Within HSEsol, NiV [Pm-3m] (remark: doubtful: the cell is unstable against strain in DFT) is found to have a C11 of 133.2 GPa, a C12 of 207.0 GPa and a C44 of -5.19 GPa.
TiNbAu [P4/nmm] was studied in r2SCAN, where its heat of formation equals -0.32 eV per atom.
TaMoNiPt [Pmmm] was studied in PET-OMat-S (machine-learned potential), where its bulk modulus B equals 230 GPa.
BaLaPd6Au4 [Immm] was studied in MACE-MPA-0 (machine-learned potential), where its atomic volume equals 20.6 A^3/atom.
Within PET-OMAD-S+D3(BJ) (machine-learned potential), Sc2In2AlN5 [R3m] (remark: without LO-TO splitting) is found to have a top zone-centre optical mode of 678 cm^-1.
Cs3KH4 [Pm-3m] was studied in HSE06, where its electron effective mass m* equals 0.53 m_0.
Within r2SCAN, Cd5PbSe6 [C2/m] (remark: doubtful) is found to have an εs of 48.3.
Within HSE06, gallium nitride (-1.2% uniaxial strain along [1-100]) is found to have a theoretical band gap of 3.17 eV. Experiment gives unstrained GaN (wurtzite, P63mc) a band gap of 3.4 eV (at Γ).
rhombohedral barium titanate [R3m] (+2.25% uniaxial strain along [11-20]) was studied in WC, where its theoretical smallest direct gap equals 2.860 eV. As measured, unstrained BaTiO3 (tetragonal, P4mm) has a smallest direct gap of 3.13 eV (single crystal, 298 K, from k^2 extrapolation, optical absorption edge).
Within WC, MgHgSe2 [C2/m] (remark: doubtful: it includes the strain energy of another functional's geometry) is found to have a heat of formation of -0.66 eV per atom.
Within LDA, Cs2AcLaSeS3 [Pm] is found to have a theoretical band gap of 2.26 eV.
Hf2InC [R-3m] was studied in HSE06 (remark: without LO-TO splitting), where its top zone-centre optical mode equals 614 cm^-1.